When the Si(OSiH$_{3}$)$_{3}$-CH$_{3}$ + H$_{2}$SO$_{5}$ reaction in water (Si–C bond oxidation, low-k OSG cluster model) (3 further explicit waters, etchant at 1 mol/L, its parts already together, multistep oxidation) is calculated with LC-ωPBE-D3(BJ)/SMD//B3LYP-D4 (remark: this method missed its lab check; the change with temperature is unreliable), the log10 k (Eyring, per bond, k in s⁻¹, 80 °C, 1 M preassociated etchant) is -17.2 and the log10 k (Eyring, per bond, k in s⁻¹, 130 °C, 1 M preassociated etchant) is -14.8.
We ran dielectric-dependent range-separated hybrid r2SCAN on O on Sb's site in free-standing monolayer antimonene (buckled honeycomb) and found that its favored charge state with the Fermi energy at the gap centre is 0.00 e, its maximum stable defect charge q$_{max}$ is 1 e and its minimum stable defect charge q$_{min}$ is -1 e.
We ran a collision-limit estimate on ωB97M-V//PBE0-D3(BJ) on the gas-phase reaction Zr(NMe2)4(py) → Zr(NMe2)4 + pyridine (py: pyridine) (remark: not checked against measurements) and found that its upper-bound log10 k(p→∞) at 200 °C, with k in s⁻¹ is 12.6.
We ran DFT-PBEsol on randomly distributed Ru vacancies in RuAl (ruthenium monoaluminide) (Pm$\bar{3}$m, No. 221) (11.8 per 100 lattice sites, or 24% of the Ru sites) and found that its r.m.s. atomic displacement √⟨u²⟩ relative to the lattice sites is 0.05 Å and its largest principal strain against the perfect crystal at equal volume (in any cell, uncertain by up to 2 points) is 0.3 %.